PBE0-D3(BJ) run on gaseous TaCl5 finished: shortest center-to-ligand Ta-Cl bond length = 2.265 Å, longest Ta-Cl bond length from the central atom to a ligand = 2.313 Å, IAO atomic charge at the Ta center = 1.30 e, Bader charge on the central Ta = 2.60 e
ωB97X-D3(BJ) run on gaseous TaCl4I⁺, doublet, cation of: tetrachloroiodotantalum finished: shortest center-to-ligand Ta-Cl distance = 2.207 Å, longest Ta(center)–Cl(ligand) distance = 2.349 Å, R_Ta–I = 2.742 Å, smallest Cl–Ta–Cl bond angle = 96 °, largest angle subtended at Ta by two Cl atoms = 151 °, minimum bond angle θ(Cl–Ta–I) = 68 °
PBE0-D3(BJ) run on gaseous TaCl5(NH2Me) finished: shortest Ta–Cl bond distance between the central atom and a ligand = 2.269 Å, longest Ta-Cl bond length, centre to ligand = 2.332 Å, d(Ta-N), centre to ligand = 2.328 Å, IAO atomic charge at the Ta center = 1.33 e, Bader charge of the central Ta atom = 2.68 e
ωB97X-D3(BJ) run on gaseous TaCl4(StBu), name: (tert-butanethiolato)tetrachlorotantalum finished: shortest center-to-ligand Ta-Cl distance = 2.290 Å, longest Ta(center)–Cl(ligand) distance = 2.312 Å, R_Ta–S = 2.313 Å, smallest Cl–Ta–Cl bond angle = 89 °, largest angle subtended at Ta by two Cl atoms = 179 °, minimum bond angle θ(Cl–Ta–S) = 85 °
ωB97X-D3(BJ) run on gaseous TaCl3Br2, name: dibromotrichlorotantalum finished: shortest center-to-ligand Ta-Cl distance = 2.267 Å, longest Ta(center)–Cl(ligand) distance = 2.310 Å, Ta(center)–Br(ligand) distance = 2.415 Å, bromine–tantalum–bromine angle = 119 °, minimum bond angle θ(Br–Ta–Cl) = 90 °, largest bromine–tantalum–chlorine bond angle = 120 °
ωB97X-D3(BJ) run on gaseous TaCl5(NMe3)⁺, doublet, in loosely held pieces, cation of: pentachloro(trimethylamine)tantalum finished: Ta-Cl distance (min.) = 2.244 Å, R_Ta–N = 4.987 Å
ωB97X-D3(BJ) run on gaseous TaCl4(dmae)⁺, doublet, cation of: tetrachloro(2-dimethylaminoethoxo)tantalum finished: shortest center-to-ligand Ta-Cl distance = 2.247 Å, longest Ta(center)–Cl(ligand) distance = 2.452 Å, R_Ta–O = 1.833 Å, R_Ta–N = 2.409 Å, smallest Cl–Ta–Cl bond angle = 62 °, largest angle subtended at Ta by two Cl atoms = 154 °
ωB97X-D3(BJ) run on gaseous TaCl5(py)⁻, doublet, anion of: pentachloro(pyridine)tantalum finished: shortest center-to-ligand Ta-Cl distance = 2.362 Å, longest Ta(center)–Cl(ligand) distance = 2.425 Å, R_Ta–N = 2.315 Å, smallest Cl–Ta–Cl bond angle = 89 °, largest angle subtended at Ta by two Cl atoms = 175 °, minimum bond angle θ(Cl–Ta–N) = 82 °
PBE0-D3(BJ) run on gaseous TaCl5(py), py: pyridine finished: shortest Ta–Cl bond distance between the central atom and a ligand = 2.270 Å, longest Ta-Cl bond length, centre to ligand = 2.329 Å, d(Ta-N), centre to ligand = 2.347 Å, IAO atomic charge at the Ta center = 1.32 e, Bader charge of the central Ta atom = 2.69 e
ωB97X-D3(BJ) run on gaseous TaCl4(acac)⁻, doublet, anion of: (acetylacetonato)tetrachlorotantalum finished: shortest center-to-ligand Ta-Cl distance = 2.377 Å, longest Ta(center)–Cl(ligand) distance = 2.404 Å, Ta(center)–O(ligand) distance = 1.951 Å, smallest Cl–Ta–Cl bond angle = 91 °, largest angle subtended at Ta by two Cl atoms = 178 °, minimum bond angle θ(Cl–Ta–O) = 89 °
ωB97X-D3(BJ) run on gaseous TaCl4(NEt2)⁻, doublet, anion of: tetrachloro(diethylamido)tantalum finished: shortest center-to-ligand Ta-Cl distance = 2.368 Å, longest Ta(center)–Cl(ligand) distance = 2.434 Å, R_Ta–N = 1.965 Å, smallest Cl–Ta–Cl bond angle = 88 °, largest angle subtended at Ta by two Cl atoms = 171 °, minimum bond angle θ(Cl–Ta–N) = 94 °
PBE0-D3(BJ) run on gaseous TaCl4(iPr-amd), iPr-amd: N,N'-diisopropylacetamidinato finished: shortest Ta–Cl bond distance between the central atom and a ligand = 2.309 Å, longest Ta-Cl bond length, centre to ligand = 2.342 Å, shortest Ta–N bond distance between the central atom and a ligand = 2.115 Å, longest Ta-N bond length, centre to ligand = 2.136 Å, IAO atomic charge at the Ta center = 1.41 e, Bader charge of the central Ta atom = 2.72 e
ωB97X-D3(BJ) run on gaseous TaCl4(OSiH3)⁻, doublet, anion of: tetrachloro(siloxo)tantalum finished: shortest center-to-ligand Ta-Cl distance = 2.350 Å, longest Ta(center)–Cl(ligand) distance = 2.439 Å, R_Ta–O = 1.893 Å, smallest Cl–Ta–Cl bond angle = 90 °, largest angle subtended at Ta by two Cl atoms = 179 °, minimum bond angle θ(Cl–Ta–O) = 88 °
ωB97X-D3(BJ) run on gaseous TaCl4(OPh)⁻, doublet, anion of: tetrachloro(phenoxo)tantalum finished: shortest center-to-ligand Ta-Cl distance = 2.350 Å, longest Ta(center)–Cl(ligand) distance = 2.420 Å, R_Ta–O = 1.895 Å, smallest Cl–Ta–Cl bond angle = 90 °, largest angle subtended at Ta by two Cl atoms = 180 °, minimum bond angle θ(Cl–Ta–O) = 89 °